compound & symmetry & method & remark & result \\
\hline
WBeB & P63/mmc & r²SCAN & - & magnetic moment 0.0 μB per atom \\
KInS$_{2}$ & R$\bar{3}$m & r2SCAN+rVV10, averaged at 300 K & - & mean hole mass 0.88 mₑ \\
LiMgPt$_{2}$Sb$_{2}$ & P$\bar{4}$m2 & GGA-PBEsol & - & magnetic moment 0.0 μB per atom \\
NaCaScF$_{6}$ & P312 & r²SCAN & - & density 2.90 g/cm³; cohesive energy 5.34 eV/atom \\
RbLiTe & P63/mmc & HSE & - & calculated least direct gap 2.88 eV; density 3.56 g/cm³; energy above competing phases 40 meV/atom \\
Li$_{2}$CaIr$_{2}$ & I4/mmm & r²SCAN & - & density 8.27 g/cm³; energy above competing phases 501 meV/atom; cohesive energy 3.76 eV/atom; states at Fermi level 0.59 per eV per atom \\
Sr$_{3}$Ru(CN)$_{4}$ & Cm & r2SCAN+rVV10 & - & calculated least direct gap 2.11 eV \\
Ba$_{3}$Sb$_{2}$Te$_{4}$F$_{4}$ & P3m1 & r2SCAN+rVV10 & - & volume 28 Å³ per atom \\
Li$_{3}$CoNi$_{3}$Al$_{7}$ & R3m & r²SCAN & - & resistivity at 300 K of a square wire 8 nm wide in r2SCAN 19.8 μΩ cm \\
ZrNbNi6 & P-6m2 & r²SCAN & - & formation energy -0.3 eV per atom \\
ZrNb2O6F2 & Cm & r2SCAN+rVV10 & - & volume 13 Å³ per atom \\
Zn$_{8}$Ga & R$\bar{3}$m & r²SCAN & - & volume 15 Å³ per atom \\
Ba$_{2}$SbI & I4$_{1}$/amd & r2SCAN+rVV10 & - & volume 45 Å³ per atom \\
LaOs$_{4}$As$_{12}$ & Im$\bar{3}$ & GGA-PBEsol & - & mean linear thermal expansion at 300 K in the full quasi-harmonic approximation by PBEsol 8.0 10⁻⁶/K; share of the other modes' expansion at 300 K that stiffening modes cancel, by PBEsol 0.0 % \\
Li$_{2}$IrTlH$_{6}$ & P$\bar{3}$1m & r2SCAN+rVV10 & - & formation energy -0.3 eV per atom \\
CaMg$_{4}$Hg & Cmcm & r²SCAN & - & share of sunlight that a flat surface absorbs 23 %; plasmonic quality −ε1/ε2 at 300 nm 1.49; reflectance at 300 nm 66 %; transmittance of daylight through a film 10 nm thick 26 %; contrast of the reflectance between polarisations at 300 nm 12 points \\
Cs$_{2}$HfO$_{3}$ & Cmcm & r²SCAN & - & electronic permittivity 2.89 \\
Be$_{2}$Ru(CN)$_{6}$ & Immm & r²SCAN & - & electronic permittivity 2.64 \\
Al3SiCN3 & Pmn21 & r2SCAN+D4 & or more & hole mass in the heaviest direction 50 mₑ \\
Pt$_{3}$V$_{2}$Se$_{8}$ & Pbam & an independent-particle absorption spectrum (r2SCAN, shifted to HSE06's gap) & by direct transitions alone, 0.10 eV above the indirect gap & photon energy at which absorption reaches 1 per μm 0.92 eV \\
RbNaTiTe$_{3}$ & Cmcm & r2SCAN+rVV10 & - & density 3.99 g/cm³; energy above competing phases 53 meV/atom; cohesive energy 3.38 eV/atom \\
BaCa2Bi2 & P-3m1 & r2SCANh & - & calculated band gap 1.9 eV \\
InTeCl & Pm & HSE & - & calculated band gap 2.1 eV \\
HgNbO$_{3}$ & C2/m & a calculation of effective masses (r2SCAN on HSE06's structure, without spin-orbit coupling) & - & hole mass in the lightest direction 0.36 mₑ; hole mass in the heaviest direction 4.32 mₑ; holes' distance to the next band at their edge 0.78 eV; electrons' least distance to the next band, among the states near their edge 0.61 eV; holes' least distance to the next band, among the states near their edge 0.64 eV \\